W4Ag in I4/m, Cu substituting for Ag, 1 in 5 | r2SCAN+rVV10 | electronic density of states near the Fermi level (within about 0.4 eV): 0.707 states/eV per atom
CaCuBi₂ in P4/nmm | HSEsol (remark: doubtful) | electronic density of states near the Fermi level (within about 0.4 eV): 0.364 states/eV per atom
Co3Ni in P63/mmc, neutral Ni vacancy, 24-atom cell | DFT-HSE06 (remark: doubtful: the cells may be in different spin or electronic states, so their differences needn't come from the stated change) | electronic density of states near the Fermi level (within about 0.4 eV): 0.307 states/eV per atom | spin polarisation in the vicinity of the Fermi level: -36.97 % | M_tot per cell: 38.49 Bohr magnetons | largest on-site spin moment: 2.125 Bohr magnetons
silicon monotelluride in P3̄m1 | DFT-HSE06 | electronic density of states near the Fermi level (within about 0.4 eV): 0.181 states/eV per atom
TaPtSe₂Te₂ in P3̄m1, P_Se, on 1 of 8 sublattice sites | optB88-vdW | electronic density of states near the Fermi level (within about 0.4 eV): 0.415 states/eV per atom
ZrTa₂MoS₈ in Pmm2, Mo_Ta⁰ (site 1 of 2), 24-atom supercell | DFT-r2SCAN (remark: doubtful: the cells may be in different spin or electronic states, so their differences needn't come from the stated change) | electronic density of states near the Fermi level (within about 0.4 eV): 0.287 states/eV per atom
Pd₂CuAgBr₁₂ in C2/m | rev-vdW-DF2 | electronic density of states near the Fermi level (within about 0.4 eV): 0.527 states/eV per atom | mixing enthalpy with respect to C2/m PdCuBr₆ and C2/m PdAgBr₆: 1.651 meV atom⁻¹
PtTe in R3̄m, Sn_Te, on 1 of 14 sublattice sites | r2SCAN+rVV10 | electronic density of states near the Fermi level (within about 0.4 eV): 0.429 states/eV per atom
MgIrZn₂ in I4/mmm, Rh_Ir, on 1 of 9 sublattice sites | DFT-HSE06 | electronic density of states near the Fermi level (within about 0.4 eV): 0.290 states/eV per atom
Nb₄NiInC₂ in P6̄m2, Nbᵢ⁰, 32-atom supercell | HISS | electronic density of states near the Fermi level (within about 0.4 eV): 0.379 states/eV per atom
Pd₂Ni₂GeSi in P4mm, Fe_Ni, on 1 of 8 sublattice sites | TASK | electronic density of states near the Fermi level (within about 0.4 eV): 0.293 states/eV per atom
Ta2N in P-31m | LAK | electronic density of states near the Fermi level (within about 0.4 eV): 0.333 states/eV per atom
Hf₃TaS₂Te₅Se in Pm | rVV10 | electronic density of states near the Fermi level (within about 0.4 eV): 0.406 states/eV per atom | polycrystalline shear modulus in the Voigt-Reuss-Hill approximation: 19.69 GPa | modulus of elasticity (Hill average): 48.65 GPa | maximum phonon frequency at Γ (simulation cell): 284.7 cm⁻¹ | mixing enthalpy with respect to P2/m Hf₃TaS₂Se₆ and P2/m Hf₃TaS₂Te₆: 6.534 meV atom⁻¹ | νH: 0.236
anti-CdI2-type tantalum hemicarbide, Na_Ta, on 1 of 18 sublattice sites | r2SCAN+SOC | electronic density of states near the Fermi level (within about 0.4 eV): 0.302 states/eV per atom
Fe5Pt6Ni in Cmmm | r2SCAN+rVV10 | electronic density of states near the Fermi level (within about 0.4 eV): 0.594 states/eV per atom | spin polarisation in the vicinity of the Fermi level: -54.77 % | largest on-site spin moment: 3.444 Bohr magnetons
Mg₄NiCu₂ in R3̄m, Au_Ni, on 1 of 4 sublattice sites | DFT-r2SCAN | electronic density of states near the Fermi level (within about 0.4 eV): 0.344 states/eV per atom
Mg₅Pt₂ in P1̄ | HSE03 | electronic density of states near the Fermi level (within about 0.4 eV): 0.328 states/eV per atom
GaAl₅ in P3̄m1, In_Ga, on 1 of 4 sublattice sites | MS2 | electronic density of states near the Fermi level (within about 0.4 eV): 0.407 states/eV per atom
In₃NAsSb in Cm, V_In⁰ (site 2 of 3), 36-atom supercell | r2SCAN+D3(BJ) | electronic density of states near the Fermi level (within about 0.4 eV): 0.149 states/eV per atom
Yb₂FeS₄ in I4₁/amd | PBEsol+SOC (remark: 4f moments left out) | electronic density of states near the Fermi level (within about 0.4 eV): 0.505 states/eV per atom | largest on-site spin moment: 3.185 Bohr magnetons | largest single-atom μ_orb (magnitude): 0.121 Bohr magnetons
fluorite-type americium dioxide | MS-PBEl (remark: doubtful) | electronic density of states near the Fermi level (within about 0.4 eV): 0.856 states/eV per atom | spin polarisation in the vicinity of the Fermi level: 100 %
Ca2Cu4ZnGe3 in P-4m2, neutral C interstitial, 30-atom cell | DFT-r2SCAN | electronic density of states near the Fermi level (within about 0.4 eV): 0.349 states/eV per atom
MgRh3B in C2 | SCAN+rVV10 | electronic density of states near the Fermi level (within about 0.4 eV): 0.613 states/eV per atom
MnCu₂Al Heusler alloy, Si_Al, doped with 12.5% silicon | DFT-PBEsol | electronic density of states near the Fermi level (within about 0.4 eV): 0.372 states/eV per atom | spin polarisation in the vicinity of the Fermi level: -14.36 % | M_tot per cell: 27.72 Bohr magnetons | largest on-site spin moment: 3.373 Bohr magnetons
Zr2MoB6 in P6/mmm, neutral B interstitial, 27-atom cell | SCAN+rVV10 | electronic density of states near the Fermi level (within about 0.4 eV): 0.318 states/eV per atom
Ta₃Ga₂N in P4₁32 | DFT-r2SCAN | electronic density of states near the Fermi level (within about 0.4 eV): 0.379 states/eV per atom
IrIn5 in Pmma, neutral In vacancy (site 3 of 4), 24-atom cell | DFT-PBEsol | electronic density of states near the Fermi level (within about 0.4 eV): 0.415 states/eV per atom
Ba₂LaFe₃O₉ in P3̄m1, La_Ba⁰, 45-atom supercell | rMS-RPBEl | electronic density of states near the Fermi level (within about 0.4 eV): 0.293 states/eV per atom | spin polarisation in the vicinity of the Fermi level: -28.44 % | M_tot per cell: 34.97 Bohr magnetons | largest on-site spin moment: 3.438 Bohr magnetons
aluminum in I4/mmm | WC+SOC | electronic density of states near the Fermi level (within about 0.4 eV): 0.396 states/eV per atom
Hf₂RhAu₃ in P4mm | v2-sregTM | electronic density of states near the Fermi level (within about 0.4 eV): 0.452 states/eV per atom
ScTi₂Co₃ in P4/mmm, V_Sc⁰, 24-atom supercell | DFT-PBEsol | electronic density of states near the Fermi level (within about 0.4 eV): 0.857 states/eV per atom | spin polarisation in the vicinity of the Fermi level: 8.81 % | M_tot per cell: 3.516 Bohr magnetons | largest on-site spin moment: 0.557 Bohr magnetons
Ba₂PdCuP₂ in P6̄m2, Oᵢ⁰, 24-atom supercell | DFT-PBEsol | electronic density of states near the Fermi level (within about 0.4 eV): 0.274 states/eV per atom